With r²SCAN, we obtain for Ti4C3N (I4/mmm) a heat of formation of -1.26 eV/atom.

Calculations on CuPt₃NiY (P6̄m2, hexagonal) with r²SCAN yield a heat of formation of -0.65 eV/atom.

With r²SCAN, we obtain for Cu₂Li (P6̄2m, hexagonal) a heat of formation of 0.00 eV/atom.

Calculations on KCl3 (Pnnm) with r²SCAN yield a heat of formation of -1.19 eV/atom.

With PBE, we obtain for PtTlNaS₂ (Cmc2₁, orthorhombic) a heat of formation of -0.61 eV/atom.

Calculations on PdMgTe (F4̄3m, cubic) with r2SCAN+rVV10 yield a heat of formation of -0.73 eV/atom.

With PBE, we obtain for NiScAsH (P3m1, trigonal) a heat of formation of -0.77 eV/atom.

With r²SCAN, we obtain for MoTi₄Sb (P3m1, trigonal) a heat of formation of -0.28 eV/atom.

With r²SCAN, we obtain for AlCs₂H₅ (I4mm, tetragonal) a heat of formation of -0.32 eV/atom.

Calculations on VO2F (Cc) with r²SCAN yield a heat of formation of -2.59 eV/atom.

Calculations on PdAl (P213) with r²SCAN yield a heat of formation of -0.93 eV/atom. Experiment gives PdAl (phase not stated) a formation enthalpy of -180 kJ/mol.

Calculations on LiCl (Pnma, orthorhombic) with r²SCAN yield a heat of formation of -2.04 eV/atom. In the lab, LiCl (cubic, Fm-3m) shows a formation enthalpy of -408 kJ/mol, or -2.11 eV/atom.